Calculated properties

| compound | case | method | remark | change in adsorption energy from the clean surface (positive if weaker) [eV] |
|---|---|---|---|---|
| atomic hydrogen on the (110) surface of molybdenum precovered with 2.3 ethylcyclopentadienyl groups per square nanometer | surface cell area 1.75 nm² | RPBE//rev-vdW-DF2 | the same calculation in rev-vdW-DF2 missed its lab check on clean surfaces; the clean surface's cell may differ in width | 0.19 |
| NH2NH adsorbed on Ir(211) precovered with 1.6 (Cp) per nm² | 1.82 nm² cell | rev-vdW-DF2 | this method missed its lab check on clean surfaces; the clean surface's cell may differ in width | 0.26 |
| EtCp adsorbed on Ni/Si-terminated NiSi(111) precovered with 1.9 (EtCp) per nm² | surface cell area 1.54 nm² | RPBE//rev-vdW-DF2 | the same calculation in rev-vdW-DF2 missed its lab check on clean surfaces; the clean surface's cell may differ in width | 0.23 |
| RhH(PF₃)₄ adsorbed on Rh(111) already carrying 7.6 O adatoms per square nanometre | surface cell area 1.57 nm² | optB88-vdW//rev-vdW-DF2 | the same calculation in rev-vdW-DF2 missed its lab check on clean surfaces; an adsorbed state may be short-lived; it may split as it lands; the layer has a lower arrangement that the search missed; the search may have missed a lower arrangement of the layer; it binds differently on the clean surface | 0.39 |
| Ru(Me-amd)(CO)2 adsorbed on Ru(10-15) precovered with 23.6 B per nm² | 1.69 nm² cell, Me-amd: N,N'-dimethylacetamidinate | optB88-vdW//rev-vdW-DF2 | the same calculation in rev-vdW-DF2 missed its lab check on clean surfaces; the search may have missed a lower arrangement of the layer; it binds differently on the clean surface | 0.09 |